DFT results

ordered Cd₀.₅Zn₀.₅Se₀.₇₅Te₀.₂₅ (C2, #5) by PBE0 => calculated bandgap 2.41 eV
lead cyanamide (P6₃/mmc, #194) by rev-vdW-DF2 => calculated bandgap 0.46 eV
AgHBr2 (I4/mcm) by DFT-r2SCAN => calculated bandgap 2.03 eV
Hg6S2SeTe3 (C2/m), on the lattice of Pb6S2SeTe3 by revTPSS => calculated bandgap 0.00 eV
C₅FeO₅ (C2/c, #15), at p = 2 GPa by mTASK => calculated bandgap 4.58 eV
Au₂Ni₆Pb₁₁Sn (Pm, #6) by DFT-HSE06 => calculated bandgap 0.00 eV
CH3F2NOS (P-1), at 0.5 GPa by HSE06+D3 => calculated bandgap 7.01 eV
Cu₇Sn₃ (C2/m, #12) by vdW-DF2 => calculated bandgap 0.00 eV
La₃MgN (Pmmm, #47), (010) biaxial strain, ε = -3% by HSE12s => calculated bandgap 0.00 eV
AsHgSb (P3m1, #156) by HSE06+D3(BJ) => calculated bandgap 0.00 eV
C₁₆H₁₄IN₃S₂ (P1, #1), at p = 3 GPa by rVV10 => calculated bandgap 2.31 eV
CaZrTi2O7 (C2) by revTPSS => calculated bandgap 3.62 eV